When WCl<sub>5</sub>(ads) on Si-terminated t-WSi<sub>2</sub>(112) (I precoverage = 5.6 nm⁻²) (simulation cell of 1.24 nm² in the surface plane) is calculated with rev-vdW-DF2 (remark: this method missed its lab check on clean surfaces; the surface itself rearranges; the layer rearranges into a higher form than its reference, and a lower one may exist; the layer has a lower arrangement that the search missed; may include a further rebuilding of the surface; it binds differently on the clean surface), the change in adsorption energy from the clean surface (positive if weaker) is 2.36 eV.
We ran rev-vdW-DF2 on RhCl₃ on Rh(111) with 7.0 preadsorbed CH₃ per nm² (surface cell area 1.01 nm²) (remark: this method missed its lab check on clean surfaces; an adsorbed state may be short-lived; it may split as it lands) and found that its change in adsorption energy from the clean surface (positive if weaker) is 1.30 eV.
We ran rev-vdW-DF2 on Ru(CO)<sub>4</sub> on CO-precovered Ru(0001) (7.9 CO/nm²) (simulation cell of 1.02 nm² in the surface plane) (remark: this method missed its lab check on clean surfaces; a ligand is bound by another atom than usual; an adsorbed state may be short-lived; it may split as it lands) and found that its change in adsorption energy from the clean surface (positive if weaker) is 0.67 eV.
We ran r²SCAN+rVV10//rev-vdW-DF2 on N<sub>2</sub>* on Cl-precovered Mo(110), 8.9 Cl nm⁻² (simulation cell of 1.12 nm² in the surface plane) (remark: the same calculation in rev-vdW-DF2 missed its lab check on clean surfaces; it binds differently on the clean surface) and found that its change in adsorption energy from the clean surface (positive if weaker) is 1.67 eV.
We ran r²SCAN+rVV10//rev-vdW-DF2 on Si<sub>2</sub>H<sub>6</sub> on the CH<sub>3</sub>O-modified NbSi<sub>2</sub>(10-12) slab (silicon termination, initial CH<sub>3</sub>O surface density 7.8 per nm²) (simulation cell of 1.53 nm² in the surface plane) (remark: the same calculation in rev-vdW-DF2 missed its lab check on clean surfaces; the surface itself rearranges; an adsorbed state may be short-lived; it may split as it lands; it binds differently on the clean surface) and found that its change in adsorption energy from the clean surface (positive if weaker) is 0.73 eV.
We ran RPBE//rev-vdW-DF2 on BH<sub>3</sub>* on hfac-precovered Ir(111) (1.9 hfac/nm²) (1.61 nm² cell, hfac: hexafluoroacetylacetonate) (remark: the same calculation in rev-vdW-DF2 missed its lab check on clean surfaces; the clean surface's cell may differ in width) and found that its change in adsorption energy from the clean surface (positive if weaker) is 0.24 eV.
When SiH2I adsorbed on Si-terminated Mo3Si(110) precovered with 8.9 Si per nm² (1.35 nm² cell) is calculated with rev-vdW-DF2 (remark: this method missed its lab check on clean surfaces; an adsorbed state may be short-lived; the clean surface was searched harder than the layer), the change in adsorption energy from the clean surface (positive if weaker) is 0.27 eV.
We ran RPBE//rev-vdW-DF2 on AlCl3 adsorbed on Al-terminated θ-CuAl2(001) precovered with 2.2 Me-amd per nm² (1.83 nm² cell, Me-amd: N,N'-dimethylacetamidinate) (remark: the same calculation in rev-vdW-DF2 missed its lab check on clean surfaces; the layer has a lower arrangement that the search missed; the clean surface's cell may differ in width) and found that its change in adsorption energy from the clean surface (positive if weaker) is 0.42 eV.
When Ni(acac)2 adsorbed on Ni/Si-terminated NiSi(111) precovered with 3.9 I per nm² (1.54 nm² cell, acac: acetylacetonate) is calculated with r²SCAN+rVV10//rev-vdW-DF2 (remark: the same calculation in rev-vdW-DF2 missed its lab check on clean surfaces; it binds differently on the clean surface), the change in adsorption energy from the clean surface (positive if weaker) is 0.52 eV.
When SiH3SiHSiH3 adsorbed on Ru/Si-terminated CsCl-type RuSi(110) precovered with 6.2 CO per nm² (simulation cell of 0.97 nm² in the surface plane) is calculated with optB88-vdW//rev-vdW-DF2 (remark: the same calculation in rev-vdW-DF2 missed its lab check on clean surfaces; an adsorbed state may be short-lived; a bond is so stretched that an adsorbate may be little more than its pieces), the change in adsorption energy from the clean surface (positive if weaker) is 1.73 eV.
We ran rev-vdW-DF2 on SiH<sub>2</sub>Cl<sub>2</sub> on amidinate-precovered (1.3 iPr-amd nm⁻²) Si-terminated CoSi<sub>2</sub>(111) (1.49 nm² cell, iPr-amd: N,N'-diisopropylacetamidinate) (remark: this method missed its lab check on clean surfaces; the clean surface's cell may differ in width) and found that its change in adsorption energy from the clean surface (positive if weaker) is -0.01 eV.